DFT results

compound  space group  system  functional  mean radial displacement of the defect's first coordination shell (positive outward) [Å]  largest displacement magnitude among host-lattice atoms [Å]
As2S3  C2/m, monoclinic  neutral S vacancy (V_S) (site 3 of 3), 30-atom supercell  PBE+D3(BJ)  -0.113  0.343
ordered In0.8Ga0.2P0.4As0.6  Cm, monoclinic  neutral In vacancy (V_In) (site 4 of 4), 30-atom supercell  DFT-PBEsol  -0.285  0.493
ordered Ge0.25Si0.75  P3m1, trigonal  neutral Si vacancy (V_Si) (site 8 of 9), 36-atom supercell  DFT-PBE  -0.215  0.506
Li2NiIn  F-43m  neutral Ni vacancy, 32-atom cell  DFT-PBEsol  0.005  0.061